Computed values

Crystal & Space group & Method & Result \\
\hline
LaScGa$_2$ & Amm2, No. 38 & DFT-r2SCAN & nearest neighbours (Ga–Ga) 2.57 Å; nearest neighbours (Sc–Ga) 2.97 Å; nearest neighbours (La–Ga) 3.10 Å \\
Cs4Mn2PdF12 & I41/amd & r2SCAN+U & nearest neighbours (Mn–F) 1.83 Å; nearest neighbours (Pd–F) 2.00 Å; nearest neighbours (Cs–F) 3.04 Å \\
AmCmZr$_2$O$_7$ & Imma, No. 74 & DFT-r2SCAN & nearest neighbours (Zr–O) 2.09 Å; nearest neighbours (Am–O) 2.30 Å; nearest neighbours (Cm–O) 2.32 Å \\
C$_9$H$_{10}$ClF$_2$NPd & P$\bar{1}$, No. 2 & r2SCAN+rVV10 & nearest neighbours (H–C) 1.08 Å; nearest neighbours (C–F) 1.35 Å; nearest neighbours (C–C) 1.38 Å; nearest neighbours (N–C) 1.47 Å; nearest neighbours (Pd–C) 1.96 Å; nearest neighbours (Pd–Cl) 2.34 Å \\
Rb$_2$In$_7$Bi & P$\bar{4}$m2, No. 115 & DFT-r2SCAN & nearest neighbours (In–In) 2.89 Å; nearest neighbours (In–Bi) 3.07 Å; nearest neighbours (Rb–In) 3.87 Å \\
BaAuF$_6$ & C2/m, No. 12 & DFT-r2SCAN & nearest neighbours (Au–F) 1.92 Å; nearest neighbours (Ba–F) 2.60 Å \\
CuRe$_2$(NH$_3$)$_4$O$_8$ & P$\bar{1}$, No. 2 & r2SCAN+U+rVV10 & nearest neighbours (N–H) 1.02 Å; nearest neighbours (Re–O) 1.72 Å; nearest neighbours (Cu–N) 2.03 Å \\
YPt$_3$Al$_5$ & Pnma, No. 62 & DFT-r2SCAN & nearest neighbours (Pt–Al) 2.47 Å; nearest neighbours (Y–Pt) 3.18 Å \\
NaPuVBr$_6$ & P$\bar{3}$1c, No. 163 & r2SCAN+U & nearest neighbours (V–Br) 2.67 Å; nearest neighbours (Pu–Br) 2.89 Å; nearest neighbours (Na–Br) 3.01 Å \\
TiCoNiZn & F$\bar{4}$3m, No. 216 & DFT-r2SCAN & nearest neighbours (Co–Zn) 2.52 Å; nearest neighbours (Ti–Ni) 2.52 Å \\
Y$_2$Mg$_2$In & R$\bar{3}$m, No. 166 & DFT-r2SCAN & nearest neighbours (Mg–Mg) 3.03 Å; nearest neighbours (Y–In) 3.18 Å \\
Na$_2$Cu$_2$MnSe$_4$ & C2/m, No. 12 & DFT-r2SCAN & nearest neighbours (Cu–Se) 2.42 Å; nearest neighbours (Mn–Se) 2.58 Å; nearest neighbours (Na–Se) 3.03 Å \\
Ti$_6$PtAs$_2$ & P$\bar{6}$2m, No. 189 & DFT-r2SCAN & nearest neighbours (Ti–Pt) 2.52 Å; nearest neighbours (Ti–As) 2.62 Å \\
Fe2Co & P-3m1 & DFT-r2SCAN & nearest neighbours (Fe–Co) 2.45 Å; nearest neighbours (Fe–Fe) 2.45 Å \\
Ba$_2$AgZn$_3$ & Fmmm, No. 69 & DFT-r2SCAN & nearest neighbours (Zn–Zn) 2.62 Å; nearest neighbours (Ag–Zn) 2.72 Å; nearest neighbours (Ba–Ag) 3.49 Å \\
TlCe(SO4)2 & R-3m & r2SCAN+U & nearest neighbours (S–O) 1.48 Å; nearest neighbours (Ce–O) 2.49 Å; nearest neighbours (Tl–O) 3.13 Å \\